Simulation summary

r2SCAN gives orthorhombic NbCo4B2 (Cmmm) a volume scaling exponent of the magnetic moment of 1.34 and an inverse volume compressibility of 253 GPa.

r2SCAN predicts that monoclinic Ti4Ni2In5 (P2/m) has a volume scaling exponent of the magnetic moment of 2.27 and an inverse volume compressibility of 102 GPa.